Calculated properties

Cs2WBr6 in Fm-3m, (111) surface, 12.2 Å film by PBEsol => surface energy 0.08 J/m2